## ZrN [Fm-3m], C on N's site at the coherent twin boundary through the cations on (111)
DFT-r2SCAN results
remark: not checked against measurements; the reference site may not be converged
E_seg at the site nearest the fault plane, negative for binding: 0.083 eV
segregation energy at the lowest-energy site near the fault (negative = bound): -0.038 eV
change in fault energy per 1% of sites, estimated for a dilute random solid solution: 3.0 mJ/m²

## H in place of one Ti atom 0.2 Å below the TiN(100) surface, H sits at the side of the vacancy, whose formation is included
rev-vdW-DF2 results
remark: this method missed its lab check on pure metals; reference state: run without spin, though it may be magnetic
seg. energy (ref. like site at depth 4.2 Å, negative favors this site): -0.40 eV

## C [Fd-3m], V on C's site at the coherent twin boundary on (111), charge +1
DFT-r2SCAN results
remark: not checked against measurements; the charge may not stay on the guest; a lower structure may be missing
E_seg at the site nearest the fault plane, negative for binding: 0.121 eV
segregation energy at the lowest-energy site near the fault (negative = bound): -0.440 eV

## cubic aluminum nitride [#216], Zn substituting for Al at an intrinsic stacking fault (ISF) on (111), charge -1
r²SCAN (VASP) results
remark: not checked against measurements; uncertain by about 0.02 eV from the potential step across the fault
dopant segregation energy at the site closest to the fault plane, taken from the side of the polar fault with the lower dopant energy, negative values meaning segregation is favored: 0.381 eV
minimum segregation energy over sites near the planar fault, for the side of the polar fault on which the defect has the lower energy, negative if bound to the fault: -0.014 eV

## cubic AlIr [#221], Ti_Ir at the (110) APB, with a shift of 1/2[1-11], after sliding sideways from the ideal structure
RPBE on r²SCAN geometries results
remark: not checked against measurements; the reference site may not be converged; the guest's magnetic state differs between sites
E_seg at the site nearest the fault plane, negative for binding: -0.791 eV

## one scandium atom incorporated on the silicon sublattice of CoSi at 3.0 Å below the Co/Si-terminated (100) face
RPBE on rescaled rev-vdW-DF2 geometries results
remark: the same calculation in rev-vdW-DF2 missed its lab check on pure metals
seg. energy (ref. like site at depth 4.4 Å, negative favors this site): -0.09 eV

## cubic boron phosphide [#216], substitutional Ti solute on the B site at a coherent (111) twin boundary, a rotation twin, charge +1
r²SCAN (VASP) results
remark: not checked against measurements; uncertain by about 0.005 eV from the potential step across the fault
dopant segregation energy at the site closest to the fault plane, taken from the side of the polar fault with the lower dopant energy, negative values meaning segregation is favored: 0.187 eV
minimum segregation energy over sites near the planar fault, for the side of the polar fault on which the defect has the lower energy, negative if bound to the fault: -0.264 eV

## cubic silver [#225], substitutional Pb solute on the Ag site at a coherent (111) twin boundary
PBEsol on rescaled r²SCAN geometries (VASP) results
remark: not checked against measurements
E_seg at the site nearest the fault plane, negative for binding: -0.034 eV